Q: What does PBEsol ΔSCF on r2SCAN+rVV10 geometries give for a surface Mo atom (bonded to 2 O and 10 Mo, and to O of the adsorbate; 1.1 Å below the adsorbate-free surface's top heavy atom) beside intact adsorbed MeCHO on Mo(110) with one threefold-site O atom per two top-layer Mo atoms (2×1 periodicity) (coverage 0.89 per nm²)?
A: The Mo 3d5/2 XPS peak position on a Fermi-referenced binding-energy scale calibrated with one measured line is 228.36 eV and the EB(Mo 3d5/2) − EB(substrate Mo 3d5/2) is 0.46 eV.